Calculated properties

Within r2SCAN+rVV10, from the Fermi surface, TaCo3Ga2 [P-3m1] is found to have a mean plasma frequency of 2.13 eV.
Within r2SCAN, from the Fermi surface, Sc4HfN4 [R-3m] is found to have a mean plasma frequency of 3.58 eV.